Computed values

Experimentally, ZrO2 (monoclinic, P21/c) has a formation enthalpy of -261.5 kcal/mol, or -3.78 eV/atom (298 K). DFT-PBEsol predicts that ZrO2 in P3_121, no. 152 (remark: doubtful: it includes the strain energy of another functional's geometry) has a formation energy of -3.15 eV atom⁻¹.

DFT-PBEsol predicts that CoPd2NiGe4 in Pm, no. 6 has a formation energy of -0.39 eV atom⁻¹.

SevenNet-l3i5 (machine-learned potential) predicts that CuScO2 in R3m has a formation energy of -2.05 eV atom⁻¹.

SevenNet-l3i5 (machine-learned potential) predicts that 2H-CuInO2 has a formation energy of -1.15 eV atom⁻¹.

DFT (LDA) gives CdZn6Se2Te5 in R3m, no. 160 a formation energy of -0.45 eV atom⁻¹.

TPSS predicts that GeBiSbSe4 in R3m (remark: doubtful: it includes the strain energy of another functional's geometry) has a formation energy of -0.07 eV atom⁻¹.

DFT (LDA) gives ordered Ta0.5Nb0.5N in Imm2, no. 44 (Imm2 chemical order, 58% hetero-pairs) (remark: doubtful: it includes the strain energy of another functional's geometry) a formation energy of -1.55 eV atom⁻¹.

DFT (LDA) predicts that Ta2CuAl in Pmmm (remark: doubtful: it includes the strain energy of another functional's geometry) has a formation energy of -0.05 eV atom⁻¹.

vdW-DF predicts that La3YO6 in Pm, no. 6 (remark: doubtful: it includes the strain energy of another functional's geometry) has a formation energy of -3.77 eV atom⁻¹.

DFT-PBE gives C15 KBi2 (remark: doubtful) a formation energy of -0.29 eV atom⁻¹.

PET-OMAD-S+D3(BJ) (machine-learned potential) gives CdMg3SSe3 in R3m a formation energy of -1.07 eV atom⁻¹.

rev-vdW-DF2 predicts that BAl2N2As in I-4m2 has a formation energy of -0.48 eV atom⁻¹.